| formula | system | theory | remark | stable charge state at the VBM of 4H-SiC [e] | stable charge q for a Fermi energy at the 4H-SiC conduction-band edge [e] |
|---|---|---|---|---|---|
| interstitial O near the SiO2/4H-SiC interfaces on both polar faces (model 3) | 0.7 Å into the amorphous SiO2 from interface 1, the Si face, (0001), of 4H-SiC against SiO2, bonded to 1 C + 1 Si at charge +2, bonded to 2 Si at charge -2 | hybrid DFT (HSE06) | one site in one model; shallow levels aren't counted | 2 | 0.00 |